Computed values

SnTa2O6 in C2/c was studied in a search for surface states (r2SCAN), where its calculated reach of empty surface states into the gap equals 0.00 eV, its calculated reach of filled surface states into the gap equals 0.00 eV and its calculated part of the gap that surface states fill equals 0.00 eV. Within a search for surface states (r2SCAN), rhombohedral ZnAlAsS in R3m, #160 is found to have a calculated reach of empty surface states into the gap of 0.00 eV, a calculated reach of filled surface states into the gap of 0.00 eV and a calculated part of the gap that surface states fill of 0.00 eV.